CaI2 [I41/amd] by r²SCAN+rVV10 → ΔEf -1.79 eV per atom; vs observed: CaI2 (P-3m1): formation enthalpy = -533.5 kJ/mol (single crystal, 298 K)